{"formula": "Ga9Ag2Ca3", "sg": "No. 59", "xc": "r²SCAN", "heat of formation [eV per atom]": -0.43}
{"formula": "CuTiTe2", "sg": "P21/m", "xc": "r²SCAN", "bulk modulus B_0 [GPa]": 55}